Simulation summary

| formula | system | functional | remark | result |
|---|---|---|---|---|
| chlorine interstitial (Cl_i) in amorphous In-Zn oxide with In:Zn = 1:5 | site average | DD-PBE0 | a learned potential made the glass; not checked against measurements; a lower hop is often missed; one hop doesn't show how mobile it is | lowest single-hop migration barrier of Cl, charge -1 1.43 eV |
| amorphous indium gallium zinc oxide (In:Ga:Zn = 3:1:2 in atomic ratio) with interstitial oxygen | site average | DFT-HSE06 | a learned potential made the glass; not checked against measurements; it may sooner change its charge at most sites; a lower hop is often missed | lowest single-hop barrier (charge 0, the O-O bond passes to another pair of O) 1.40 eV |